First-principles data

NiRu4Si5 (space group No. 12); hybrid DFT (HSE06) (remark: doubtful: it includes the strain energy of another functional's geometry); ΔHf: -0.64 eV/atom
Ta5NbW6 (space group Immm); DFT (LDA) (remark: doubtful: it includes the strain energy of another functional's geometry); ΔHf: -0.09 eV/atom
CuO6Y3 (space group No. 2); hybrid DFT (HSE06); ΔHf: -2.90 eV/atom
Al4CoFeIr4Ni2Zr4 (space group No. 121); DFT (r2SCAN) (remark: doubtful: it includes the strain energy of another functional's geometry); ΔHf: -0.79 eV/atom
HfPd2Si2 (space group No. 139); PET-MAD-S 1.6 (machine-learned potential); ΔHf: -0.70 eV/atom
FePt4 (space group I4/m); MACE-MPA-0 (machine-learned potential); ΔHf: -0.16 eV/atom
Mg2SeTe (space group P4/mmm); r2SCAN+SOC (remark: doubtful: it includes the strain energy of another functional's geometry); ΔHf: -1.16 eV/atom
AgInSrZn2 (space group No. 44); DFT (PBEsol); ΔHf: -0.24 eV/atom
Ga2Ge2La (space group No. 164); r2SCAN+SOC (remark: doubtful: it includes the strain energy of another functional's geometry); ΔHf: -0.49 eV/atom
Zn2CdS3 (space group Cmc21); DFT (LDA) (remark: doubtful: it includes the strain energy of another functional's geometry); ΔHf: -0.84 eV/atom
FeGa5Ru4 (space group No. 123); N12 (remark: doubtful: it includes the strain energy of another functional's geometry); ΔHf: -0.40 eV/atom
Cl2O2Pb2Sr (space group No. 12), atomically thin sheet, 1-layer-thick film; rVV10; ΔHf: -1.80 eV/atom